| compound | symmetry | method | remark | energy of mixing ΔE_mix (reference states: NaGaSe₂ and NaInSe₂, both in space group I4̄2d) [meV/atom] |
|---|---|---|---|---|
| tetragonal Ga1 In1 Na2 Se4 | I4̄, #82 | AM05+SOC | doubtful: it includes the strain energy of another functional's geometry | 1.513 |